interstitial H atom in the vicinity of the a-Y$_2$O$_3$/a-SiO$_2$ interface, 2.0 Å inside a-SiO$_2$ from interface 1, coordinated by 1 O (q = +1) or 1 Si (q = -1); r²SCAN (remark: one site in one model; includes a wider rearrangement of the stack; not converged with the cell's size; the same calculation in HSE06 missed its lab check); transition level above valence band of amorphous Y2O3 (+1/-1): 2.37 eV